Calculated properties

Y2NO (C2/m) by HSE06 → theoretical Eg 0.00 eV
NbTaSc2Ge2 (P-4m2) by r2SCAN → theoretical Eg 0.00 eV